Relaxed structures from a DFT study of an adatom of Sn on free-standing monolayer phosphorene

They can include metastable forms and reference structures, such as a clean host or a free molecule. Learned potentials proposed many of the starting structures, and made any amorphous part.

A slab (P144Sn), relaxed in rev-vdW-DF2:
145
Lattice="19.8523 0 0 0 27.2467 0 0 0 18" pbc="T T F"
P 11.545 2.692 7.047
P 14.844 2.744 7.022
P 18.117 2.746 7.038
P 13.168 4.226 7.03
P 16.475 4.267 7.007
P 1.724 20.708 6.992
P 5.031 20.75 7.015
P 0.083 22.231 7.027
P 3.354 22.232 7.009
P 6.653 22.285 7.034
P 18.19 25.396 6.981
P 0.008 26.831 6.981
P 1.591 2.647 7.133
P 4.919 2.627 7.125
P 8.231 2.652 7.084
P 3.262 4.117 7.127
P 6.565 4.131 7.103
P 9.873 4.164 7.07
P 19.825 4.18 7.075
P 1.637 7.203 7.092
P 4.937 7.194 7.098
P 8.243 7.201 7.087
P 11.548 7.216 7.072
P 14.854 7.223 7.066
P 18.176 7.215 7.077
P 3.292 8.694 7.089
P 6.589 8.691 7.09
P 9.89 8.705 7.081
P 13.198 8.719 7.068
P 16.519 8.709 7.065
P 19.839 8.701 7.075
P 1.656 11.739 7.074
P 4.965 11.739 7.078
P 8.272 11.739 7.079
P 11.578 11.739 7.078
P 14.886 11.74 7.074
P 18.196 11.74 7.072
P 0.002 13.232 7.069
P 3.312 13.232 7.071
P 6.621 13.233 7.075
P 9.927 13.234 7.077
P 13.233 13.233 7.077
P 16.542 13.233 7.073
P 1.679 16.264 7.054
P 5 16.254 7.057
P 8.308 16.268 7.069
P 11.61 16.283 7.079
P 14.907 16.28 7.08
P 18.211 16.273 7.066
P 0.022 17.758 7.063
P 3.344 17.751 7.052
P 6.65 17.757 7.057
P 9.956 17.772 7.073
P 13.261 17.78 7.085
P 16.561 17.771 7.081
P 8.326 20.814 7.056
P 11.634 20.847 7.09
P 18.225 20.798 7.063
P 14.936 20.862 7.117
P 9.967 22.327 7.073
P 16.607 22.332 7.126
P 13.28 22.352 7.116
P 1.65 25.332 7.091
P 4.957 25.344 7.057
P 8.272 25.363 7.06
P 11.591 25.377 7.074
P 14.904 25.394 7.079
P 3.293 26.832 7.08
P 6.606 26.849 7.076
P 9.925 26.864 7.063
P 13.24 26.883 7.061
P 16.547 26.893 7.094
P 19.735 0.438 9.061
P 14.872 1.972 9.143
P 1.699 20.02 9.14
P 3.323 23.002 9.13
P 18.314 24.539 9.059
P 3.282 0.314 9.219
P 6.604 0.352 9.212
P 9.927 0.397 9.186
P 13.248 0.45 9.17
P 16.542 0.436 9.229
P 4.931 1.831 9.244
P 8.248 1.865 9.205
P 11.568 1.909 9.171
P 18.117 2.011 9.162
P 3.27 4.928 9.239
P 6.585 4.922 9.223
P 9.897 4.935 9.197
P 19.811 4.944 9.199
P 13.199 4.951 9.17
P 16.5 4.956 9.155
P 1.622 6.43 9.219
P 4.932 6.417 9.225
P 8.237 6.42 9.211
P 11.542 6.44 9.196
P 18.16 6.444 9.199
P 14.848 6.453 9.189
P 3.297 9.48 9.21
P 6.603 9.477 9.212
P 9.909 9.477 9.206
P 13.217 9.477 9.197
P 16.53 9.474 9.193
P 19.841 9.477 9.199
P 1.644 10.972 9.202
P 4.953 10.973 9.207
P 8.257 10.972 9.207
P 11.565 10.972 9.205
P 14.876 10.968 9.199
P 18.186 10.968 9.197
P 0.013 14.012 9.192
P 3.322 14.011 9.194
P 6.634 14.007 9.199
P 9.941 14.008 9.203
P 13.245 14.007 9.203
P 16.555 14.008 9.198
P 1.669 15.505 9.184
P 4.982 15.502 9.187
P 8.289 15.503 9.197
P 11.595 15.503 9.204
P 14.901 15.5 9.203
P 18.21 15.502 9.191
P 0.038 18.532 9.185
P 3.351 18.523 9.174
P 6.656 18.537 9.18
P 16.577 18.546 9.207
P 9.961 18.556 9.196
P 13.266 18.56 9.212
P 4.999 20.025 9.155
P 8.301 20.041 9.182
P 14.929 20.048 9.227
P 18.24 20.031 9.187
P 11.613 20.054 9.21
P 0.079 22.963 9.151
P 6.629 23.063 9.16
P 9.949 23.107 9.196
P 13.267 23.142 9.238
P 1.653 24.538 9.224
P 4.949 24.522 9.162
P 8.27 24.575 9.18
P 11.593 24.621 9.208
P 14.915 24.659 9.217
P 1.626 1.822 9.266
P 16.573 23.153 9.26
Sn 19.029 26.105 11.019

A slab (P144Sn, charge -1, net moment 1 μB), relaxed in r2SCAN+rVV10:
145
Lattice="19.7268 0 0 0 27.5215 0 0 0 18" pbc="T T F"
P 11.48 2.726 7.042
P 14.759 2.772 7.018
P 18.013 2.764 7.047
P 13.096 4.232 7.012
P 16.386 4.262 7.001
P 11.485 7.303 7.037
P 14.773 7.307 7.033
P 18.07 7.297 7.044
P 9.837 8.767 7.043
P 13.128 8.778 7.033
P 16.426 8.769 7.032
P 19.72 8.759 7.044
P 14.803 11.88 7.048
P 18.09 11.88 7.047
P 1.712 20.951 7.042
P 18.085 25.657 7.034
P 0.013 27.076 7.028
P 1.591 2.678 7.131
P 4.889 2.662 7.125
P 8.184 2.689 7.083
P 3.245 4.13 7.117
P 6.526 4.141 7.087
P 9.818 4.173 7.052
P 19.705 4.178 7.073
P 1.632 7.286 7.061
P 4.909 7.278 7.065
P 8.197 7.289 7.052
P 3.274 8.754 7.056
P 6.55 8.751 7.054
P 1.651 11.879 7.05
P 4.938 11.878 7.054
P 8.226 11.88 7.053
P 11.516 11.881 7.051
P 0.009 13.348 7.055
P 3.296 13.347 7.056
P 6.583 13.348 7.059
P 9.873 13.349 7.06
P 16.448 13.349 7.057
P 13.161 13.35 7.06
P 4.971 16.445 7.069
P 1.673 16.454 7.068
P 8.262 16.456 7.079
P 11.548 16.472 7.089
P 14.824 16.47 7.09
P 18.105 16.464 7.079
P 0.029 17.925 7.086
P 3.326 17.916 7.075
P 6.614 17.92 7.08
P 9.902 17.933 7.094
P 13.19 17.945 7.107
P 16.467 17.937 7.102
P 5.003 20.978 7.054
P 8.28 21.04 7.094
P 18.121 21.037 7.114
P 11.572 21.073 7.127
P 3.34 22.438 7.052
P 0.086 22.451 7.082
P 6.617 22.485 7.076
P 9.913 22.524 7.116
P 1.647 25.604 7.139
P 4.932 25.612 7.095
P 8.226 25.63 7.098
P 11.526 25.64 7.109
P 14.817 25.655 7.115
P 3.281 27.077 7.112
P 6.571 27.091 7.104
P 9.87 27.101 7.09
P 13.165 27.119 7.085
P 16.451 27.129 7.127
P 14.853 21.084 7.157
P 16.508 22.537 7.164
P 13.209 22.552 7.156
P 19.62 0.445 9.083
P 11.503 1.914 9.141
P 14.792 1.962 9.115
P 9.841 5.008 9.141
P 13.123 5.022 9.115
P 16.405 5.025 9.115
P 8.193 6.468 9.146
P 11.478 6.486 9.131
P 14.763 6.494 9.129
P 18.053 6.489 9.145
P 3.281 9.586 9.149
P 6.569 9.584 9.146
P 9.855 9.585 9.137
P 13.143 9.586 9.132
P 16.435 9.582 9.133
P 19.722 9.584 9.142
P 1.638 11.053 9.146
P 4.927 11.053 9.147
P 8.213 11.054 9.144
P 11.5 11.054 9.142
P 14.793 11.05 9.14
P 18.079 11.051 9.142
P 3.305 23.262 9.141
P 18.206 24.783 9.098
P 3.269 0.348 9.216
P 6.569 0.387 9.201
P 9.872 0.428 9.172
P 13.17 0.476 9.153
P 16.441 0.452 9.226
P 1.617 1.821 9.248
P 4.906 1.842 9.221
P 8.204 1.873 9.18
P 18.016 1.993 9.153
P 3.254 5.001 9.193
P 6.549 4.996 9.168
P 19.691 5.013 9.163
P 1.614 6.474 9.165
P 4.905 6.464 9.166
P 0.019 14.158 9.158
P 3.306 14.159 9.157
P 6.599 14.155 9.159
P 9.887 14.155 9.159
P 13.172 14.156 9.162
P 16.46 14.156 9.161
P 1.664 15.627 9.162
P 4.955 15.624 9.162
P 8.244 15.625 9.167
P 11.531 15.625 9.174
P 14.818 15.624 9.177
P 18.103 15.626 9.17
P 0.045 18.729 9.189
P 3.334 18.723 9.173
P 6.622 18.732 9.177
P 16.484 18.745 9.208
P 9.907 18.75 9.191
P 13.193 18.755 9.208
P 1.693 20.194 9.158
P 4.976 20.196 9.16
P 8.258 20.211 9.186
P 11.549 20.223 9.211
P 14.845 20.219 9.236
P 18.134 20.206 9.207
P 0.083 23.234 9.182
P 6.594 23.311 9.17
P 9.894 23.354 9.206
P 13.193 23.387 9.245
P 4.927 24.748 9.171
P 1.657 24.777 9.247
P 8.225 24.798 9.187
P 11.528 24.841 9.213
P 14.828 24.881 9.227
P 16.48 23.409 9.274
Sn 18.925 26.379 10.999

A slab (P144Sn, charge -1, net moment 1 μB), relaxed in rev-vdW-DF2:
145
Lattice="19.8523 0 0 0 27.2467 0 0 0 18" pbc="T T F"
P 14.854 2.738 7.032
P 18.127 2.739 7.043
P 13.178 4.221 7.038
P 16.486 4.258 7.017
P 1.684 16.261 7.037
P 5.005 16.251 7.041
P 18.218 16.271 7.049
P 3.349 17.747 7.035
P 0.028 17.755 7.046
P 6.655 17.752 7.041
P 1.727 20.713 6.978
P 5.034 20.754 6.999
P 8.331 20.815 7.041
P 18.23 20.795 7.043
P 0.084 22.23 7.012
P 3.357 22.236 7.003
P 6.659 22.285 7.025
P 18.198 25.394 6.984
P 0.016 26.828 6.991
P 1.603 2.646 7.127
P 4.924 2.624 7.126
P 8.24 2.648 7.093
P 11.556 2.688 7.057
P 3.272 4.118 7.127
P 6.572 4.125 7.108
P 9.883 4.157 7.08
P 19.834 4.173 7.082
P 1.645 7.197 7.095
P 4.943 7.188 7.103
P 8.251 7.197 7.095
P 11.558 7.211 7.081
P 14.864 7.216 7.074
P 18.185 7.208 7.081
P 3.299 8.687 7.092
P 6.595 8.683 7.095
P 9.899 8.698 7.087
P 13.208 8.712 7.075
P 16.528 8.701 7.069
P 19.847 8.693 7.078
P 1.662 11.733 7.069
P 4.971 11.733 7.075
P 8.279 11.733 7.077
P 11.587 11.733 7.076
P 14.895 11.734 7.071
P 18.204 11.734 7.067
P 0.009 13.225 7.06
P 3.318 13.225 7.062
P 6.626 13.225 7.068
P 9.935 13.226 7.071
P 13.242 13.226 7.07
P 16.551 13.226 7.064
P 8.314 16.265 7.055
P 11.619 16.28 7.066
P 14.914 16.276 7.064
P 9.963 17.767 7.058
P 13.27 17.776 7.068
P 16.568 17.766 7.061
P 11.642 20.847 7.073
P 14.941 20.853 7.094
P 9.975 22.325 7.064
P 13.29 22.349 7.101
P 16.611 22.324 7.1
P 1.658 25.331 7.081
P 4.964 25.343 7.051
P 8.281 25.362 7.06
P 11.602 25.375 7.073
P 14.915 25.39 7.075
P 3.3 26.832 7.078
P 6.614 26.847 7.077
P 9.935 26.86 7.067
P 13.251 26.879 7.064
P 16.557 26.89 7.098
P 19.747 0.435 9.081
P 1.702 20.017 9.131
P 5.005 20.021 9.141
P 0.085 22.956 9.15
P 3.332 22.997 9.134
P 18.321 24.522 9.066
P 3.288 0.31 9.226
P 6.61 0.349 9.219
P 9.936 0.391 9.195
P 13.259 0.443 9.18
P 16.553 0.427 9.243
P 8.256 1.859 9.217
P 11.578 1.901 9.184
P 14.884 1.964 9.157
P 18.129 1.999 9.176
P 3.276 4.924 9.249
P 6.591 4.917 9.233
P 9.905 4.931 9.211
P 13.209 4.946 9.183
P 16.512 4.95 9.172
P 19.82 4.939 9.216
P 1.629 6.424 9.23
P 4.938 6.411 9.236
P 8.244 6.414 9.223
P 11.552 6.434 9.209
P 14.859 6.445 9.203
P 18.17 6.439 9.213
P 3.303 9.478 9.219
P 6.61 9.476 9.22
P 9.917 9.476 9.215
P 13.226 9.477 9.206
P 16.54 9.472 9.202
P 19.848 9.475 9.208
P 1.649 10.969 9.206
P 4.959 10.97 9.211
P 8.264 10.97 9.211
P 11.573 10.97 9.21
P 14.887 10.965 9.205
P 18.195 10.965 9.202
P 0.019 14.011 9.189
P 3.327 14.011 9.189
P 6.64 14.007 9.194
P 9.948 14.007 9.198
P 13.254 14.006 9.2
P 16.564 14.007 9.194
P 1.674 15.503 9.175
P 4.987 15.499 9.178
P 8.295 15.5 9.188
P 11.603 15.5 9.196
P 14.91 15.498 9.195
P 18.218 15.501 9.184
P 0.044 18.529 9.176
P 3.355 18.523 9.162
P 6.661 18.534 9.167
P 16.585 18.543 9.195
P 9.968 18.554 9.185
P 13.274 18.556 9.2
P 8.307 20.036 9.17
P 11.621 20.049 9.196
P 14.937 20.043 9.213
P 18.246 20.027 9.176
P 6.636 23.059 9.158
P 9.958 23.1 9.194
P 13.278 23.131 9.23
P 16.581 23.138 9.25
P 1.661 24.529 9.219
P 4.957 24.518 9.161
P 8.278 24.568 9.181
P 11.604 24.61 9.208
P 14.928 24.647 9.215
P 1.634 1.818 9.271
P 4.936 1.828 9.25
Sn 19.023 26.097 11.022
